Simulation summary

Ca2LaSbO6 (space group P21/c), (001) surface, 16.5 Å film | r2SCAN meta-GGA (remark: doubtful: the cells may differ in a second way, such as a distortion that only some of them made, so their differences needn't come from the stated change) | calculated min. direct gap: 3.692 eV
scandium aluminum nitride ScAl5N6 (space group P31m, #157), (10-10) slab, 4.8 Å thick layer | HSE06 hybrid DFT | calculated min. direct gap: 3.428 eV
weissbergite (thallium antimony sulfide) (space group P-1, #2), (001) slab, 11.2 Å thick layer | r²SCAN+SOC | calculated min. direct gap: 1.858 eV [experiment: bulk TlSbS2 (P-1): smallest direct gap = 1.69 eV (300 K, reflectivity)]
potassium lithium copper chloride KLiCu2Cl4 (space group I222, #23), (001) slab, 8.0 Å thick layer | mBEEF (remark: doubtful: the result may owe much to the strain of another method's geometry) | calculated min. direct gap: 2.930 eV
(11-20)-oriented Ga2Al2NP3 surface (space group R3m, #160), 7.3 Å thick layer | HSE06 hybrid DFT | calculated min. direct gap: 2.420 eV
(11-20)-oriented BaSrSeTe surface (space group R3m, #160), 7.0 Å thick layer | WC | calculated min. direct gap: 1.141 eV
cesium lead arsenide CsPbAs (space group R3m, #160) | HISS | calculated min. direct gap: 0.964 eV
ZrSn2S4Se2 (space group C2/m, #12) | HSE06+D3 | calculated min. direct gap: 1.804 eV
cesium indium bromide CsInBr3 (space group P-1, #2) | r2SCAN meta-GGA | calculated min. direct gap: 3.189 eV
(110)-oriented rock-salt barium polonide surface, 7.5 Å thick layer | r2SCAN meta-GGA | calculated min. direct gap: 1.068 eV
(110)-oriented Ba4SiCl4 surface (space group C2/m, #12), 13.2 Å thick layer | HSE06 hybrid DFT | calculated min. direct gap: 1.097 eV
tin platinum selenide Sn2PtSe6 (space group R-3, #148) | LDA (VWN) | calculated min. direct gap: 1.158 eV